Task: estimate the PBE result for SrBiNO2 [I4/mcm] (at 5 GPa).
Answer: volume 15.2 Å³ per atom

Q: What does PBE give for Al2O3 [R-3]?
A: The static dielectric constant is 9.8.
Experiment gives Al2O3 (phase not stated) a static permittivity of 9.4 (at 0.1 GHz).

Q: What does EAM (force field) give for Fe2Co2PtNi [Amm2] (+2% biaxial strain in the (001) plane)?
A: The energy relative to the unstrained cell is 4.534 meV/atom and the mean in-plane stress, positive in tension is 3.166 GPa.

Task: estimate the LDA result for ReMoTe4 [P-6m2].
Answer: density of states within about 0.2 eV of the Fermi level 0.650 states/eV per atom

Task: estimate the PBE result for ZrTiSi2 [Pmn21].
Answer: density of states within about 0.2 eV of the Fermi level 0.298 states/eV per atom

Q: What does LDA give for Ta7WC6Si2 [Cm] (+1.6% uniaxial strain along [001])?
A: The computed band gap is 0.00 eV.

Q: What does PBEsol give for antiperovskite Mn3ZnC (spins ferromagnetic)?
A: The net magnetic moment is 1.39 μB per atom.
Measurements on Mn3ZnC (cubic perovskite, Pm-3m) find a saturation moment per atom of 0.942 μB (ferromagnetic cubic phase, extrapolated from 231 K).

Task: estimate the PBEsol result for Li3Ag2F5 [Immm].
Answer: volume 10.5 Å³ per atom